IrO(CH$_2$CHCH$_2$)(a) → IrO(a) + CH$_2$CHCH$_2$(a) on the iridium (100) surface / optB88-vdW//rev-vdW-DF2 (remark: this method puts whole depositions too far uphill) / reaction energy at infinite separation of the adsorbed species -1.00 eV